[MN12-SX] FeSi-type RuSi, Ir dopant on a Ru site, 25% Ir doping (remark: doubtful): total spin moment per cell = 1 μB, largest local magnetic moment (spin contribution) = 0.332 μB
[LDA] post-perovskite MgSiO3, Ir dopant on a Mg site, 1 out of 6: total spin moment per cell = 1 μB, largest local magnetic moment (spin contribution) = 0.697 μB
[r2SCAN+rVV10] NiV2F12 [No. 2], neutral vanadium vacancy, 45-atom simulation cell (remark: doubtful: the run may have ended in a false, metastable or unconverged electronic or spin state): total spin moment per cell = 11 μB
[vdW-DF-cx] In2GaN3 [R3], neutral Ga vacancy (site 2 of 2), 24-atom cell (remark: doubtful: the moment doesn't fit the electron count, so bands are partly filled on this k-mesh): total spin moment per cell = 2.75 μB, largest local magnetic moment (spin contribution) = 0.736 μB
[r2SCAN+D4] SrCuInS3 [No. 63], N dopant on a S site (6-fold site), 1 out of 18: total spin moment per cell = 1 μB, largest local magnetic moment (spin contribution) = 0.143 μB
[HSE06] B1 RbBr, O dopant on a Br site, 1 out of 16: total spin moment per cell = 1 μB, largest local magnetic moment (spin contribution) = 0.743 μB
[SCAN+rVV10] Al7P6As [No. 44], neutral P vacancy (site 1 of 3), 28-atom simulation cell (remark: doubtful): total spin moment per cell = 0.333 μB, largest local magnetic moment (spin contribution) = 0.027 μB
[r2SCAN] ordered Mg0.5Hg0.5Se [No. 1], Au dopant on a Hg site (site 2 of 2), 12.5% Au doping: total spin moment per cell = 1 μB, largest local magnetic moment (spin contribution) = 0.287 μB